Calculated properties

r2SCAN+rVV10 predicts that a neutral Bi atom on Si's site in Si(001) surface with a 2×1 surface unit cell and Br termination (2.36 nm² surface cell) (remark: this method missed its lab check) has an E_seg(9→6), negative = favourable of 0.01 eV and a segregation energy, layer 9 → top layer, referenced to ½ Br2 for the Br released from that site, negative if favourable of -0.53 eV.
rev-vdW-DF2//r2SCAN+rVV10 gives a neutral In atom on Si's site in biaxially strained H-passivated Si(001)-2×1 (ε = −1.5%) (2.29 nm² supercell) (remark: r2SCAN+rVV10 missed its lab check) an E_seg (9th → 6th atomic layer), negative when favorable of -0.02 eV and a segregation energy from the ninth atomic layer to the top atomic layer, with that site's H gone to the gas as ½ H2 (negative if favourable) of -0.60 eV.
RPBE//r2SCAN+rVV10 predicts that a neutral Ga atom on Si's site in clean Si(001)-2×1 at an in-plane strain of −3.0% (2.22 nm² surface cell) (remark: r2SCAN+rVV10 missed its lab check; may include the trapping of the dopant's carrier) has an E_seg(9→6), negative = favourable of -0.03 eV.